Sc3Cu4Si4 [Immm]
functional: r2SCAN meta-GGA
cell length a: 3.945 Å
b-axis length: 6.392 Å
c-axis length: 13.05 Å
crystallographic density D_x: 5.061 g cm⁻³
mean nearest-neighbour distance: 2.498 Å

Ta2W5 [C2/m, No. 12], (001) in-plane biaxial strain of +1%
functional: r2SCAN meta-GGA
cell length a: 9.720 Å
b-axis length: 4.574 Å
c-axis length: 5.268 Å
crystallographic density D_x: 18.26 g cm⁻³
mean nearest-neighbour distance: 2.756 Å
minimum distance from Ta to its nearest neighbors: 2.775 Å

Te [P3121, No. 152], under uniaxial strain of +2.4% in the [0001] direction
functional: HSE06 hybrid DFT
cell length a: 4.572 Å
c-axis length: 5.941 Å
crystallographic density D_x: 5.910 g cm⁻³
mean nearest-neighbour distance: 2.807 Å
minimum distance from Te to its nearest neighbors: 2.807 Å
longest Te–neighbour distance in the first coordination sphere: 2.807 Å
experiment: unstrained Te (hexagonal-rhombohedral, metallic, P3121): density = 6.24 g/cm³; unstrained Te (trigonal, P3121): a = 4.46 Å

C10H7F2N3O [P-1, No. 2]
functional: HSE06+D3
cell length a: 4.681 Å
b-axis length: 9.726 Å
c-axis length: 10.64 Å
crystallographic density D_x: 1.585 g cm⁻³
mean nearest-neighbour distance: 1.185 Å
minimum distance from N to its nearest neighbors: 1.318 Å